Simulation summary

When tetragonal LaNbSi3 in #107 is calculated with DFT-r2SCAN, the ω_log is 10.5 meV, the intrinsic London penetration depth calculated with r²SCAN is 92 nm, the r2SCAN superconducting coherence length in the clean limit is 18 nm, the relative spread of the superconducting gap Δk across the Fermi surface in r2SCAN is 42 % and the λep⟨(ħω)²⟩ with the r²SCAN functional is 348 meV². We ran DFT-PBEsol on Y4P2Cl3 in P-3m1 and found that its ω_log is 14.8 meV, its λL (clean limit) is 68 nm, its superconducting coherence length in the clean limit is 745 nm, its spread of SC gap Δ(k) over the FS is 93 % and its electron–phonon coupling constant times mean square phonon energy is 165 meV². We ran DFT-PBEsol on orthorhombic Mg2TiIn4 in #65 and found that its ω_log is 10.9 meV, its λL (clean limit) is 48 nm, its superconducting coherence length in the clean limit is 357 nm, its spread of SC gap Δ(k) over the FS is 55 % and its electron–phonon coupling constant times mean square phonon energy is 123 meV². When monoclinic Na3BaGe3 in #12 (spin-orbit: if heavy) is calculated with DFT-r2SCAN, the ω_log is 12.2 meV and the product λ⟨ω²⟩ of EPC constant and mean square phonon frequency in r2SCAN, with any SOC correction is 55 meV². When rhombohedral As3Se2 in #166 is calculated with DFT-PBEsol, the ω_log is 9.4 meV, the λL (clean limit) is 46 nm, the superconducting coherence length in the clean limit is 403 nm, the spread of SC gap Δ(k) over the FS is 48 % and the electron–phonon coupling constant times mean square phonon energy is 114 meV². When hexagonal LaPd5 in #191 is calculated with DFT-PBEsol, the ω_log is 8.2 meV, the λL (clean limit) is 62 nm, the superconducting coherence length in the clean limit is 251 nm, the spread of SC gap Δ(k) over the FS is 117 % and the electron–phonon coupling constant times mean square phonon energy is 73 meV². We ran DFT-PBEsol on ZnTi3N2 in P63/mmc and found that its ω_log is 19.9 meV, its λL (clean limit) is 89 nm, its superconducting coherence length in the clean limit is 2915 nm, its spread of SC gap Δ(k) over the FS is 397 % and its electron–phonon coupling constant times mean square phonon energy is 393 meV². When monoclinic Ti2Mo2C3 in #12 is calculated with DFT-PBEsol, the ω_log is 34.0 meV and the electron–phonon coupling constant times mean square phonon energy is 677 meV². We ran DFT-PBEsol on orthorhombic La3ZnO in #74 and found that its ω_log is 8.4 meV, its λL (clean limit) is 80 nm, its superconducting coherence length in the clean limit is 711 nm and its electron–phonon coupling constant times mean square phonon energy is 96 meV². When Nb4SiC3 MAX phase is calculated with DFT-PBEsol, the ω_log is 25.9 meV, the λL (clean limit) is 59 nm, the superconducting coherence length in the clean limit is 52 nm, the spread of SC gap Δ(k) over the FS is 24 % and the electron–phonon coupling constant times mean square phonon energy is 1011 meV². When orthorhombic Ho2NiSi in #38 is calculated with DFT-PBEsol, the ω_log is 11.4 meV, the λL (clean limit) is 93 nm, the superconducting coherence length in the clean limit is 1213 nm and the electron–phonon coupling constant times mean square phonon energy is 106 meV². When skutterudite NiP3 is calculated with DFT-PBEsol, the ω_log is 33.8 meV, the λL (clean limit) is 81 nm, the superconducting coherence length in the clean limit is 216 nm, the spread of SC gap Δ(k) over the FS is 43 % and the electron–phonon coupling constant times mean square phonon energy is 680 meV². When monoclinic Sc3ZrN3 in #12 (spin-orbit: if heavy) is calculated with DFT-r2SCAN, the ω_log is 33.8 meV, the clean-limit London penetration depth (r2SCAN, with any spin-orbit correction) is 79 nm, the clean-limit coherence length (r2SCAN, with any SOC correction) is 424 nm, the relative width of the superconducting gap distribution on the Fermi surface in r2SCAN, with any spin-orbit coupling correction is 172 % and the product λ⟨ω²⟩ of EPC constant and mean square phonon frequency in r2SCAN, with any SOC correction is 696 meV². When silver subfluoride (Ag2F) in P-3m1 is calculated with DFT-PBEsol, the ω_log is 13.8 meV and the electron–phonon coupling constant times mean square phonon energy is 89 meV². When tetragonal LaRh3P in #99 (spin-orbit: if heavy) is calculated with DFT-r2SCAN, the ω_log is 13.6 meV, the clean-limit London penetration depth (r2SCAN, with any spin-orbit correction) is 63 nm, the clean-limit coherence length (r2SCAN, with any SOC correction) is 1023 nm and the product λ⟨ω²⟩ of EPC constant and mean square phonon frequency in r2SCAN, with any SOC correction is 148 meV². When orthorhombic HfTcB2 in #62 is calculated with DFT-PBEsol, the ω_log is 28.9 meV, the λL (clean limit) is 96 nm, the superconducting coherence length in the clean limit is 508 nm and the electron–phonon coupling constant times mean square phonon energy is 710 meV². When tetragonal Ta4N5 in #87 is calculated with DFT-PBEsol, the ω_log is 19.9 meV, the λL (clean limit) is 47 nm, the superconducting coherence length in the clean limit is 137 nm, the spread of SC gap Δ(k) over the FS is 45 % and the electron–phonon coupling constant times mean square phonon energy is 781 meV². We ran DFT-PBEsol on Ta2Te in P4/nmm and found that its ω_log is 11.3 meV, its λL (clean limit) is 108 nm, its superconducting coherence length in the clean limit is 26 nm, its spread of SC gap Δ(k) over the FS is 49 % and its electron–phonon coupling constant times mean square phonon energy is 162 meV². When trigonal MgSc2S3 in #164 is calculated with DFT-PBEsol, the ω_log is 20.1 meV, the λL (clean limit) is 73 nm, the superconducting coherence length in the clean limit is 424 nm, the spread of SC gap Δ(k) over the FS is 89 % and the electron–phonon coupling constant times mean square phonon energy is 255 meV². When orthorhombic NbSn2 in #70 is calculated with DFT-PBEsol, the ω_log is 10.5 meV, the λL (clean limit) is 79 nm, the superconducting coherence length in the clean limit is 151 nm, the spread of SC gap Δ(k) over the FS is 85 % and the electron–phonon coupling constant times mean square phonon energy is 122 meV². When trigonal BaSi2 is calculated with DFT-PBEsol, the ω_log is 19.9 meV, the λL (clean limit) is 58 nm, the superconducting coherence length in the clean limit is 1798 nm and the electron–phonon coupling constant times mean square phonon energy is 263 meV². When rhombohedral ZrTaC2 in #166 is calculated with DFT-PBEsol, the ω_log is 32.8 meV, the λL (clean limit) is 40 nm, the superconducting coherence length in the clean limit is 276 nm, the spread of SC gap Δ(k) over the FS is 27 % and the electron–phonon coupling constant times mean square phonon energy is 1198 meV². We ran DFT-PBEsol on Ti2GaN MAX phase and found that its ω_log is 28.5 meV and its electron–phonon coupling constant times mean square phonon energy is 375 meV². We ran DFT-PBEsol on rhombohedral Th2SeI2 in #166 and found that its ω_log is 4.3 meV and its electron–phonon coupling constant times mean square phonon energy is 26 meV². We ran DFT-PBEsol on Sc3GeN2 in P63/mmc and found that its ω_log is 15.2 meV and its electron–phonon coupling constant times mean square phonon energy is 215 meV². When FeB-type TiSi is calculated with DFT-PBEsol, the ω_log is 29.9 meV and the electron–phonon coupling constant times mean square phonon energy is 135 meV². We ran DFT-PBEsol on Sc3Mg2Pd3 in P63/mcm and found that its ω_log is 11.7 meV, its λL (clean limit) is 85 nm, its superconducting coherence length in the clean limit is 167 nm, its spread of SC gap Δ(k) over the FS is 84 % and its electron–phonon coupling constant times mean square phonon energy is 136 meV². We ran DFT-r2SCAN on tetragonal LaZnGa3 in #107 (spin-orbit: if heavy) and found that its ω_log is 10.9 meV and its product λ⟨ω²⟩ of EPC constant and mean square phonon frequency in r2SCAN, with any SOC correction is 69 meV². We ran DFT-PBEsol on tetragonal ordered Zr4.5Ti0.5In in #123 and found that its ω_log is 14.0 meV, its λL (clean limit) is 85 nm, its superconducting coherence length in the clean limit is 54 nm, its spread of SC gap Δ(k) over the FS is 31 % and its electron–phonon coupling constant times mean square phonon energy is 177 meV². When NbRh7 in Fm-3m is calculated with DFT-PBEsol, the ω_log is 20.9 meV, the λL (clean limit) is 36 nm, the superconducting coherence length in the clean limit is 1045 nm and the electron–phonon coupling constant times mean square phonon energy is 191 meV². When thiospinel CuRh2S4 is calculated with DFT-PBEsol, the ω_log is 15.4 meV, the λL (clean limit) is 129 nm, the superconducting coherence length in the clean limit is 46 nm, the spread of SC gap Δ(k) over the FS is 24 % and the electron–phonon coupling constant times mean square phonon energy is 325 meV². When Sc5W2C7 in Cmmm is calculated with DFT-PBEsol, the ω_log is 34.3 meV and the electron–phonon coupling constant times mean square phonon energy is 560 meV².